Calculated properties

Nb at the hcp Ru Σ7 (21-30)[0001] symmetric tilt GB, substitutional at the most open Ru site, one solute per 0.61 nm² by r²SCAN (remark: this method missed its lab check) => impurity segregation energy with respect to the substitutional position in bulk Ru (negative = attractive) -1.15 eV